BiSbSSe2 (Pm) | LDA (remark: doubtful: the gap is so narrow that the bands may be inverted) | harmonic mean of the directional hole effective masses 0.186 m₀
In4Ga2SbP5 (C2) | HSE06 | harmonic mean of the directional hole effective masses 0.175 m₀